C10H12N2 in Cc, under 1 GPa pressure
functional: HSE06+D3(BJ)
calculated lowest direct bandgap: 3.916 eV

Rb2SiAsP in Ima2
functional: HSE12s
calculated lowest direct bandgap: 2.295 eV

ordered NaSe0.5S0.5 in P63mc, (10-10) in-plane biaxial strain of -0.8%
functional: r2SCAN meta-GGA
calculated lowest direct bandgap: 1.146 eV

AuCuCl6 in R-3
functional: B3PW91
remark: doubtful
calculated lowest direct bandgap: 1.063 eV